{"compound": "zinc-blende SiGe", "system": "F interstitial defect next to an O interstitial defect, an ordered alloy, charge -1, atom: O with 1 Si at 1.63 Å and 1 Ge at 1.82 Å, part of the defect", "method": "HSE06 ΔSCF on r²SCAN geometries", "remark": "such values missed their lab check; one k-point can split like atoms by about 0.3 eV", "O 1s XPS chemical shift vs. interstitial O (q = 0) [eV]": -0.45}
{"compound": "aqueous half-reaction [RuO4]⁻ + H2O + H⁺ + e⁻ ⇌ [RuO3(OH)(H2O)]⁻", "method": "ωB97M-V/C-PCM//B3LYP-D4 with no outer waters", "remark": "the same calculation in ωB97M-V/SMD missed its lab check", "standard reduction potential E° versus the standard hydrogen electrode [V]": 1.14}